When Hf substituting for Sc (next to 7 Cu, 6 Sc and 1 Zn) in Sc6Cu5Zn in Cmmm (1 in 18) is calculated with HSE06, the DOS within ~0.4 eV of EF is 0.554 states/eV per atom.